DFT (r2SCAN) gives CuTi2Se4 (C2/m) an elastic stiffness C46 of -14.8 GPa.

DFT (r2SCAN) gives tetragonal AgPdAuF₆ (P4₂nm) an E above hull of 100 meV atom⁻¹, an E_coh of 2.97 eV/atom, a ρ_calc of 6.44 g/cm³ and a heat of formation with spin-orbit effects included of -1.227 eV/atom.

DFT (r2SCAN) predicts that monoclinic Sc₄SiPTe₂ (P2/m) has a free-carrier plasma frequency of 3.26 eV, a r.m.s. Fermi speed of 5.23 ×10⁵ m/s, a λ × ρ0 of 25.3 ×10⁻¹⁶ Ω m², a smallest principal plasma frequency of 2.47 eV, a max. plasma freq. of 3.67 eV and a ρλ along the most favorable axis of 20.6 ×10⁻¹⁶ Ω m².

DFT (r2SCAN) predicts that tetragonal Ni₅Cu₂SiB₂ (P4/mbm) has a N(EF) of 0.41 per eV per atom.